Computed values

LAK gives YPdP (yttrium palladium phosphide) (P6̄m2) an electronic density of states near the Fermi level (within about 0.2 eV) of 0.332 states/eV per atom and an avg. Fermi velocity vF of 4.476 10⁵ m/s.
DFT (PBEsol) gives intermetallic La₂Cu₂PbSn (P6̄m2) an electronic density of states near the Fermi level (within about 0.2 eV) of 0.301 states/eV per atom.
AM05 gives palladium metaarsenate (PdAs₂O₆) (P3̄1m) (biaxial ε∥ = +1%, (101̄0) plane) an electronic density of states near the Fermi level (within about 0.2 eV) of 0.448 states/eV per atom.
DFT-LDA predicts that L12 Pt₃Sn (Pm3̄m) (strained +1.8% in shear between [110] and [001]) has an electronic density of states near the Fermi level (within about 0.2 eV) of 0.302 states/eV per atom, an avg. Fermi velocity vF of 3.117 10⁵ m/s, an E_strain of 1.233 meV/atom and a shearing stress of 1.428 GPa.
DFT (PBEsol) predicts that NbAuIn (P63/mmc) (on the lattice of NbAuAl) has an electronic density of states near the Fermi level (within about 0.2 eV) of 0.700 states/eV per atom, a GH of 95.00 GPa, a Young's modulus (Voigt–Reuss–Hill average) of 254.1 GPa, a second-order elastic constant C11 of 434.8 GPa, a second-order elastic constant C12 of 260.4 GPa and a second-order elastic constant C13 of 163.3 GPa.
HSE06 hybrid DFT predicts that IrPtNi2Al4 (I4mm) (+3% uniaxial strain along [110]) has an electronic density of states near the Fermi level (within about 0.2 eV) of 0.295 states/eV per atom.
LAK predicts that Y₂Ga₂Se (yttrium gallium selenide) (R3̄m) (biaxial ε∥ = +3%, (0001) plane) has an electronic density of states near the Fermi level (within about 0.2 eV) of 0.229 states/eV per atom.
DFT-LDA predicts that intermetallic AgZnBi (C2/m) has an electronic density of states near the Fermi level (within about 0.2 eV) of 0.263 states/eV per atom.